[DFT-PBEsol] MgCdZn4O6 (100) surface (No. 12), 6.5 Å film: electron affinity = 4.82 eV
[DFT-HSE06] RuB (P-6m2), Ag substituting for Ru, 1 in 18 (remark: doubtful: it includes the strain energy of another functional's geometry): energy of substitution = 4.19 eV
[DFT-HSE06] Pt7Ag5 (100) surface (No. 10), 5.9 Å film (remark: doubtful: it includes the strain energy of another functional's geometry): surface energy per unit area = 1.59 J/m2
[DFT-r2SCAN] La2Rh4AuAs3 (P-4m2): density of states within about 0.4 eV of the Fermi energy = 0.550 states/eV per atom
[DFT-HSE06] NbW5Mo2 (I4/mmm), neutral Mo-on-Nb antisite, 32-atom cell: density of states within about 0.4 eV of the Fermi energy = 0.342 states/eV per atom
[MACE-MPA-0 (machine-learned potential)] Sr2PdCuAs2 (No. 187): formation enthalpy = -0.89 eV atom⁻¹
[HSE12s] MgNiSi (No. 62): density of states within about 0.4 eV of the Fermi energy = 0.285 states/eV per atom
[DFT-r2SCAN] AgOF (010) surface (No. 12), 9.6 Å film: ionisation energy = 5.70 eV
[MACE-MPA-0 (machine-learned potential)] pseudobrookite-type Sc2TiO5 (001) surface, 20.0 Å film: surface energy per unit area = 1.09 J/m2
[evGW0@r2SCAN] ReOCl4 (I4), S substituting for O, 1 in 5: theoretical widest band gap in the vicinity of the Fermi level = 2.473 eV, theoretical E_gap (HOMO-LUMO) = 2.473 eV
[DFT (LDA)] InGaN2 (No. 7), V_Ga[0] (site 1 of 2), 32-atom cell: total spin moment per cell = 2.984 μB, maximum local spin moment = 0.249 μB
[DFT-HSE06] Hf2CrRh (110) surface (No. 123), 6.8 Å film: magnetization M = 0.78 Bohr magnetons per atom